{"compound": "ZrTe (zirconium telluride)", "space_group": "No. 129", "system": "ε_biax = -1.2% in the (001) plane", "method": "TPSS", "computed band gap Eg [eV]": 0.00}
{"compound": "Zr4Pt4PbGeSn2", "space_group": "Cm", "method": "optB86b-vdW", "computed band gap Eg [eV]": 0.97}
{"compound": "BaHfAs2O8", "space_group": "C2/m", "method": "HSE", "computed band gap Eg [eV]": 6.13}
{"compound": "Ca₂Zn₂O₂SeTe", "space_group": "No. 156", "method": "r2SCAN+D4", "computed band gap Eg [eV]": 1.41}
{"compound": "GeC", "space_group": "No. 160", "method": "DD-r2SCANH", "computed band gap Eg [eV]": 2.98}
{"compound": "Zr₄Ge₂CN", "space_group": "No. 164", "method": "DFT-LDA", "computed band gap Eg [eV]": 0.00}
{"compound": "Nb4Co3Ir5", "space_group": "P2/m", "method": "HSE", "computed band gap Eg [eV]": 0.00}
{"compound": "wurtzite AlSb", "system": "+1.5% (0001) biaxial strain, out-of-plane dimension fixed", "method": "DD-r2SCANH", "computed band gap Eg [eV]": 1.52, "measured": "unstrained AlSb (phase not stated): band gap 1.6 eV (indirect, conduction minimum near X)"}
{"compound": "Mo₃WSSe₇", "space_group": "No. 6", "method": "DFT-LDA", "computed band gap Eg [eV]": 0.83}
{"compound": "Cd₂Sn₂As₂BiSb", "space_group": "No. 5", "method": "HISS", "computed band gap Eg [eV]": 0.21}
{"compound": "Al₄SiGe₃P₄", "space_group": "No. 8", "method": "DD-r2SCANH", "computed band gap Eg [eV]": 1.42}
{"compound": "Rb₂HgBr₃Cl", "space_group": "No. 8", "system": "constrained to the K₂HgBr₃Cl lattice", "method": "DFT-LDA", "computed band gap Eg [eV]": 1.84}